Computed values

| formula | space group | case | functional | remark | result |
|---|---|---|---|---|---|
| Co2B | I4/mcm | Ta_Co defect, 1 in 16 | r²SCAN | - | density of states within about 0.4 eV of the Fermi level 0.646 states/eV per atom; spin polarisation near the Fermi level -45.82 %; net spin moment of the cell 17.51 μB; largest spin moment on one atom 1.656 μB |
| AuAsTe (001) surface | Pnma | 8.6 Å film | GGA-PBEsol | - | density of states within about 0.2 eV of the Fermi level 0.600 states/eV per atom |
| CsPbTlCl6 | P312 | - | HSE06 | - | calculated band gap 3.2 eV |
| wolframite-type ScNbO4 | P2/c | P substituting for O (next to 1 Nb and 2 Sc), 1 in 16 | HSE06 | doubtful: it includes the strain energy of another functional's geometry | substitution energy 8.0 eV |
| InAuNi4 | F-43m | V_In[0] defect, 24-atom cell | GGA-PBEsol | not the ground state; doubtful | density of states within about 0.4 eV of the Fermi level 1.211 states/eV per atom |
| Zn3Cu2PdSc2Hf | Amm2 | - | SevenNet-0 (machine-learned potential) | - | transverse speed of sound in a polycrystal 1.661 km/s; elastic Debye temperature 219.3 K |
| B2 AlIr | - | Mo_Ir defect, 12.5% Mo | r²SCAN | - | density of states within about 0.4 eV of the Fermi level 0.354 states/eV per atom |
| Ni2PtCo | I-4m2 | V_Co[0] defect, 32-atom cell | PBEsol+DMFT | - | largest lasting moment of a d shell in the paramagnet 1.522 μB; largest instantaneous moment of a d shell 1.858 μB |
| GaMnGe | P4/nmm | - | GGA-PBEsol | - | bulk modulus 131 GPa |
| NiTaGe (001) surface | Pnma | 10.7 Å film | HSE06 | - | calculated band gap 0.0 eV |
| HgMgO2 | R-3m | - | GGA-PBEsol | - | calculated band gap 1.9 eV |
| Mg2SeTe | P4/mmm | - | BLYP | - | calculated widest gap near the Fermi level 0.747 eV; calculated gap between filled and empty levels 0.747 eV |
| W2S3Te | P2/m | - | TASK | - | hole mass (harmonic mean over directions) 0.836 m_e |
| SnTl2HgI4 (010) surface | C2/m | 9.3 Å film | HSE06 | - | surface energy 0.1 J/m2 |
| 9R-RuBaO3 | - | La_Ba defect (site 2 of 2), 1 in 6 | GGA-PBEsol | - | density of states within about 0.4 eV of the Fermi level 0.576 states/eV per atom |
| Rh2In3 | P-3m1 | (0001) surface, 16.4 Å film | GGA-PBEsol | - | density of states within about 0.2 eV of the Fermi level 0.513 states/eV per atom |